Formula  Functional  Remark  Log10 of the desorption rate constant in s⁻¹ (200 °C)  Log10 of the desorption rate constant in s⁻¹ (300 °C)  Log10 of the desorption rate constant in s⁻¹ (400 °C)
N2 adsorbed on the Mo (111) facet  detailed balance with unit sticking on RPBE//rev-vdW-DF2  the same calculation in rev-vdW-DF2 missed its lab check on binding energies  12.0  12.7  13.2